Calculated properties

When Tl₃In₅Te₄ [P3m1, trigonal] is calculated with mBEEF (remark: doubtful: it includes the strain energy of another functional's geometry), the excess enthalpy over a mechanical mixture of P-3m1 In₂Te and P-3m1 Tl₂Te is 9.961 meV atom⁻¹.